Simulation summary

Formula; Symmetry; Case; Functional; Remark; Result
cubic Si; #227; undissociated screw dislocation with interstitial Al at its core,, Burgers vector 1/2⟨110⟩, line along ⟨110⟩, core structure: glide set, reconstructed with a double period, one defect per 15.4 Å of line; r²SCAN; -; "shortest interatomic distance from Al in the bulk crystal (charge state +1) 2.48 angstrom; Lowdin charge of Al, bulk defect in charge state +1 0.24 e"
single interstitial Al atom in a-GeSe₂; -; charge +3, mean over cells' lowest sites; r²SCAN; "this method missed its lab check; a learned potential made the glass; the guest binds to a flaw of the glass in some cells"; distance from Al to its nearest neighbor 2.34 angstrom
hexagonal C1 Si1; #186; interstitial Al at the core of the basal 90° Shockley partial dislocation with C core atoms, 4H polytype, Burgers vector 1/3⟨1-100⟩, line along ⟨11-20⟩, glide plane (0001), core structure: glide set, with the double-period reconstruction, one defect per 12.3 Å of line; r²SCAN; -; "shortest interatomic distance from Al in the bulk crystal (charge state +3) 1.89 angstrom; Lowdin charge of Al, bulk defect in charge state +3 0.89 e"